First-principles data

At the GAM level, the (110) surface of Fr2NaAsBr6 [Fm-3m] (7.8 Å film) shows a valence band maximum below the vacuum level of 5.87 eV. According to HSE06, the (100) face of LuCoH3 [Cmcm, No. 63] (d_slab = 3.5 Å) has a valence band maximum below the vacuum level of 2.85 eV. According to HSE06, a neutral Mg vacancy (V_{Mg}) (next to 4 Mg and 12 Zn) in Mg3ScZn8 [P3m1, No. 156] (36 atoms per supercell) has an average DOS within approximately ±0.4 eV of the Fermi level of 0.303 states/eV per atom. According to LDA, the (11-20) surface of SrPtTeO6 [P312] (5.2 Å film) has a valence band maximum below the vacuum level of 6.36 eV.